When a Li<sub>i</sub> center in baddeleyite-type HfO<sub>2</sub> (charge 0, spin 1/2, about C1 symmetry, nucleus: Hf with 7 O at 2.05 to 2.26 Å and 1 Li at 2.43 Å, with the most spin) is calculated with HSE06 (remark: this charge is never the stable one), the site spin magnetisation (Voronoi-cell integration) is 0.294 electrons, the s-orbital spin population in the atom's PAW sphere is 0.002 electrons, the p-orbital spin population in the atom's PAW sphere is 0.004 electrons and the atomic d spin population ρ<sub>d</sub> (PAW sphere) is 0.256 electrons. We ran r²SCAN+rVV10 on rescaled rev-vdW-DF2 geometries on a substitutional titanium impurity on a host site 3.9 Å below the stepped (10-15) face of ruthenium (remark: the same calculation in rev-vdW-DF2 missed its lab check on pure metals) and found that its formation energy of substitutional Ti on the Ru site (referenced to the elemental solids) is -1.30 eV. We ran ωB97X-D3(BJ) on the product complex (PC) for the silylation InCl<sub>3</sub>(g) + SiH<sub>4</sub>(g) → In(SiH<sub>3</sub>)Cl<sub>2</sub>(g) + HCl(g) (singlet) and found that its separation of the hydrogen and chlorine atoms between which the reaction forms a bond is 1.29 angstrom and its H-Cl Mayer bond order (bond formed by the reaction) is 0.92. When tetrakis(tert-butoxo)hafnium adsorbed on a full inhibitor layer of butylphosphonic acid (bound by BuPO3H2 + OH* → PC4H10O3* + H2O; 3.4 per nm²) on a-SiO<sub>2</sub> with a surface OH coverage of 4.1 per nm² (1.45 nm² cell) is calculated with r²SCAN+rVV10 (remark: not checked against measurements; crowded by its periodic images; one patch of a glass that a learned potential made; the slab has a lower form), the molecular adsorption energy, E(surface + molecule) − E(surface) − E(molecule) is -1.07 eV. We ran HSE06 (relaxed in HSE06) on chlorine interstitial in a-InGaZnO<sub>4</sub> (at a site where it rests at charge -1 as a chloride ion, with Cl bonded to In at 2.47 Å, In at 2.68 Å, Zn at 2.70 Å, In at 2.82 Å, Fermi level at the conduction band minimum, against ½Cl2) (remark: a learned potential made the glass; not checked against measurements; one site in one model) and found that its formation energy in charge state -1 is -0.58 eV. We ran PBEsol on rock-salt-structured MgO with Mg-site Be substitution (2 in 16 f.u.) (one quasi-random cell, (111) film at -2% biaxial strain, space group P1, pseudocubic axes a ≤ b ≤ c, single domain at 0 K and fixed strain) (remark: not checked against measurements; r2SCAN+rVV10 misses the rise in permittivity seen in real (Be,Mg)O films) and found that its out-of-plane dielectric constant between fields of ±1 MV/cm is 9.86, its field-induced polarization perpendicular to the film at 1 MV/cm is 0.78 μC/cm2 and its energy stored per unit volume at a through-thickness field of 1 MV/cm is 0.39 J/cm³. When the reaction NH2* → NH* + H* on Mo/Si-terminated tetragonal MoSi2(110) is calculated with RPBE//rev-vdW-DF2 (remark: not checked against measurements), the Δ<sub>r</sub>E for separately adsorbed species is -0.12 eV. We ran LAK on r²SCAN geometries on a Ga atom (neighbours O at 1.79, 1.87 and 1.87 Å; H at 1.60 Å; nearest metal In at 3.04 Å; 1.6 Å from the defect) at an O vacancy holding one H (charge +1; as H on metal; the missing O was bonded to 2 In and 1 Ga; nearest metals Ga at 1.7 Å, In at 2.1 Å, In at 3.3 Å, In at 3.5 Å and Ga at 3.6 Å) in a-InGaZnO (In:Ga:Zn = 2:3:1) (remark: such values missed their lab check; a learned potential made the glass) and found that its ⁷¹Ga C_Q is -21.1 MHz and its η (EFG) is 0.76. We ran r²SCAN+rVV10 with HSE06 band edges on a La<sub>Ge</sub> center in rhombohedral GeTe (remark: a further charge may be stable; this method missed its lab check) and found that its most positive stable charge is 1 e and its lowest charge state that is stable is 0.00 e. We ran ωB97M-V//ωB97X-D3(BJ) on gas-phase cleavage of the parent ion AlFI⁺ into the fragment ion AlF⁺ and atomic I (remark: not checked against measurements) and found that its dissociation energy D_0 is 3.27 eV. When a Si atom (bonded to 4 C at 1.84 to 1.92 Å; bonded to the added C; 3.2 Å into the 4H-SiC from the interface at the Si face (0001) of 4H-SiC) at interstitial C (charge +1; spin moment 1 μB; 4.3 Å into the 4H-SiC from the interface at the Si face (0001) of 4H-SiC) in a stack of SiO2 on the polar faces of 4H-SiC is calculated with r²SCAN ΔSCF on HSE06 geometries (remark: atoms' shifts narrowly missed their lab check; one small model of the interface; the mean of any spin-split line; the frozen core made Si's shifts 12% too large in test molecules), the defect-induced shift in the Si 2p binding energy of the same atom is 0.84 eV. We ran HSE06 on r²SCAN+rVV10 geometries on cubic (zinc blende) AlN with 4.17% cation substitution by Mg and 4.17% anion substitution by O (stress-free, one quasi-random Al46Mg2N46O2 cell) (remark: not checked against measurements) and found that its highest occupied level relative to that of the wurtzite phase, aligned at the anions is -0.04 eV and its lowest unoccupied level relative to that of the wurtzite phase, aligned at the anions is -1.03 eV.